First-principles data

α-cristobalite SiO2(101) with 4.9 single silanols per nm², gain peak (mostly the O-H stretch of weakly hydrogen-bonded OH bonded to Si) in the infrared difference spectrum (after less before, reacting groups only, field normal to the surface, 20 cm-1 line width) of the step Al-O-H* + HfCl4 → Al-O-HfCl3* + HCl (earlier: AlMe3 monomer binds at O-H and loses Me as CH4, then H2O replaces the grafted group's Me with OH, releasing CH4 (twice)), 1.6 nm² cell | r²SCAN+rVV10 (remark: not checked against measurements; the product may have lower forms) | gain in integrated IR intensity per cell, taken as that of one line of matching height: 58 km/mol
Ir(111), with a quarter layer of O in fcc hollows (2×2), gain peak (mostly the antisymmetric C-H stretch of CH3 bonded to Pt; the lower in wavenumber of 2 such) in the infrared difference spectrum (after less before, reacting groups only, field normal to the surface, 20 cm-1 line width) of the step Pt(MeCp)Me3 → C9H15Pt* + H* (Pt(MeCp)Me3 dissociates at a C-H bond of the ring's methyl), 1.0 nm² cell | r²SCAN+rVV10 (remark: not checked against measurements; the product may have lower forms) | gain in integrated IR intensity per cell, taken as that of one line of matching height: 18 km/mol
hydrogen-terminated diamond (111) surface with one H on each surface C, gain peak (mostly the antisymmetric deformation of CH3 bonded to N; the higher in wavenumber of 2 such) in the infrared difference spectrum (after less before, reacting groups only, field normal to the surface, 20 cm-1 line width) of the step C-H* + Hf(NMe2)4 → C-Hf(NMe2)3* + HNMe2, slab model with a cell area of 0.9 nm² | r²SCAN+rVV10 (remark: not checked against measurements; the product may have lower forms) | gain in integrated IR intensity per cell, taken as that of one line of matching height: 1.3 km/mol
bare Mo(110), gain peak (mostly the antisymmetric deformation of CH3 bonded to three Mo) in the infrared difference spectrum (after less before, reacting groups only, field normal to the surface, 20 cm-1 line width) of the step OMe* → O* + CH3* (earlier: OMe is adsorbed alone), 1.1 nm² cell | r²SCAN+rVV10 (remark: not checked against measurements; the product may have lower forms) | gain in integrated IR intensity per cell, taken as that of one line of matching height: 5.7 km/mol